We ran r²SCAN on ordered Hf0.5Zr0.5O2 (P21) and found that its formation energy per atom is -3.77 eV/atom.
When Zr2Si3S (Cmcm) is calculated with r²SCAN, the formation energy per atom is -1.00 eV/atom.
When Li3In17N18 (Pm) is calculated with r²SCAN, the formation energy per atom is -0.13 eV/atom.
We ran r²SCAN on La3OsIr2In3 (P-62m) and found that its formation energy per atom is -0.58 eV/atom.
When TlNiO3 (Pnma) is calculated with r²SCAN, the formation energy per atom is -0.89 eV/atom.
When NaPtGa2 (Pnma) is calculated with r2SCAN+rVV10, the formation energy per atom is -0.50 eV/atom.
When Sc3B5Bi (P-3m1) is calculated with r²SCAN, the formation energy per atom is -0.77 eV/atom.
When CsHf12In3Bi3 (P-3m1) is calculated with r2SCAN+rVV10, the formation energy per atom is -0.25 eV/atom.
We ran r²SCAN on ScMgIr2 (Fm-3m) and found that its formation energy per atom is -0.77 eV/atom.
We ran r²SCAN on Ti3NbTc4 (I4/mmm) and found that its formation energy per atom is -0.53 eV/atom.
We ran r2SCAN+rVV10 on PbGaF7 (P21) and found that its formation energy per atom is -2.45 eV/atom.
We ran r2SCAN+rVV10 on CsNi3Ge3Si (R-3m) (spin polarization neglected) and found that its formation energy per atom is -0.25 eV/atom.
When MoO3 (Pc) is calculated with r²SCAN, the formation energy per atom is -2.04 eV/atom. In the lab, MoO3 (molybdite, Pnma) shows a formation enthalpy of -745.2 kJ/mol (298.15 K).
We ran HSEsol on Mg2Pt2SnO6(OH)4 (R-3) and found that its formation energy per atom is -1.39 eV/atom.
We ran r²SCAN on CaBi2O4 (C2/c) and found that its formation energy per atom is -1.88 eV/atom.
When RhAu2Al2 (I4/mmm) is calculated with r²SCAN, the formation energy per atom is -0.63 eV/atom.
When CuNi15Th16N32 (I4/m) is calculated with r²SCAN, the formation energy per atom is -1.06 eV/atom.
We ran r²SCAN on Li10Mg3Zn7N10 (C222) and found that its formation energy per atom is -0.50 eV/atom.
We ran r2SCAN+U on Fe2O(PO4) (C2/c) and found that its formation energy per atom is -2.08 eV/atom.
When LaRhGe2 (Cmcm) is calculated with r²SCAN, the formation energy per atom is -0.93 eV/atom.
We ran PBE0 on MgAl28O42 (P3) and found that its formation energy per atom is -3.10 eV/atom.
When Ba2AgIn3 (Cm) is calculated with r²SCAN, the formation energy per atom is -0.53 eV/atom.
When ordered W0.875Mo0.125 (Im-3m) is calculated with r²SCAN, the formation energy per atom is 0.01 eV/atom.
We ran r²SCAN on ZnSiN2 (P-4m2) and found that its formation energy per atom is -0.86 eV/atom.
We ran r2SCAN+rVV10 on ordered GeTe0.5S0.5 (P21/c) and found that its formation energy per atom is -0.12 eV/atom.
When LiHgZn7GaSe2S8 (P21) is calculated with r2SCAN+rVV10, the formation energy per atom is -0.89 eV/atom.
We ran r²SCAN on SiO2 (Ia-3d) and found that its formation energy per atom is -3.01 eV/atom. Experimentally, SiO2 (alpha quartz, P3121) has a formation enthalpy of -910.94 kJ/mol.
When LiHgGaS3 (Cc) is calculated with HSE06, the formation energy per atom is -0.84 eV/atom.
When K2NiF4-type CaNdAlO4 (I4mm) is calculated with HSE06, the formation energy per atom is -3.27 eV/atom.
We ran GGA-PBEsol on Fe8SnSe18 (C2/c) and found that its formation energy per atom is -0.41 eV/atom.
We ran HSE06 on Ti2SnO6 (P42/mnm) and found that its formation energy per atom is -2.65 eV/atom.
We ran r2SCAN+U on LiCa3Fe12Ti16O48 (Fmm2) and found that its formation energy per atom is -2.73 eV/atom.